Simulation summary

Task: estimate the r²SCAN result for a Ge dangling bond (backed by three Si) with added H near the interface of SiO2 on relaxed Si0.75Ge0.25(001) (within Si0.75Ge0.25, 0.6 Å from interface no. 2) (remark: one site in one model; this method missed its lab check).
Answer: Ge-H bond length, charge state 0 1.523 Å, germanium–hydrogen harmonic stretching wavenumber, charge state 0 2146 cm⁻¹, anharmonic germanium-hydrogen stretching wavenumber, charge 0 2085 cm⁻¹, harmonic vibrational frequency of the Ge-D stretch, charge 0 1529 cm⁻¹ and anharmonic Ge-D stretching frequency, charge state 0 1497 cm⁻¹